Simulation summary

DFT (PBEsol) predicts that HfZr2NbO8 in Pmm2 (-3% uniaxial strain along [100]) has a unit-cell parameter a of 3.455 Å, a lattice constant b of 3.623 Å, a unit-cell edge length c of 10.26 Å, a ρ_calc of 7.527 g/cm³, a mean nearest-neighbour distance of 2.046 Å and a shortest Hf–neighbor distance in the first coordination shell of 2.035 Å.